cubic Hf$_{4}$NiPd$_{7}$Sn$_{4}$ in P$\bar{4}$3m, no. 215 by HSE06 → calculated band gap 0.0 eV